First-principles data

With r²SCAN+rVV10, we obtain for CoO6ReSr2 (010) (space group P21/c) (film thickness 11.0 Å) (remark: not the ground state; doubtful) a magnetic moment per atom of 0.20 μ_B/atom. Calculations on the S_Se[0] defect (site 5 of 5) in ordered Ga0.875Al0.125Se0.625S0.375 (space group P3m1) (relative to the pure elements, supercell of 48 atoms) with rVV10 yield an energy of formation of -0.41 eV.